Q: What does r2SCAN give for InGeSb2 [R-3m]?
A: The lowest zone-centre optic mode frequency (negative when imaginary) is 82.89 cm-1.